HSE06 predicts that interstitial H in amorphous InGaZnO4 of low density (5.24 g/cm³) (168-atom sample no. 7, Fermi level at the conduction band minimum, against ½H2) (remark: a learned potential made the glass; not checked against measurements) has a ΔE_f of the most stable configuration among the sites, q = +1 of -0.87 eV and a minimum formation energy across sites in the -1 charge state, excluding non-hydride configurations at -1 of 0.39 eV.